Computed values

Formula	Case	Theory	Remark	Result
W (110), bare	reaction Mo(PhEt)2 → C16H19Mo* + H* (by C-H scission; Mo(PhEt)2 = bis(ethylbenzene)molybdenum) at a full inhibitor layer of aniline (bound by aniline → C6H6N* + ½ H2; 2.0 per nm²), 1.48 nm² cell	optB88-vdW//r2SCAN+rVV10	not checked against measurements	activation energy E_a referenced to the adsorbed state 0.55 eV
a-SiO₂, 1.4 free OH per square nanometre	ligand transfer O* + NbF5 → O-NbF4* + F*, which hands F to a top Si atom (originally bonded to 4 O), 1.45 nm² cell	rev-vdW-DF2//r2SCAN+rVV10	not checked against measurements; a lower path may exist; one patch of a glass that a learned potential made; the site is in a strained three-membered ring; the surface is metastable, as it has a lower form	activation energy E_a, referenced to the adsorbed state 1.11 eV; ΔE_TS (relative to the separated reactants) 0.26 eV; reverse activation energy 1.45 eV; max_(i<j) (E_j − E_i) along the reaction path 1.11 eV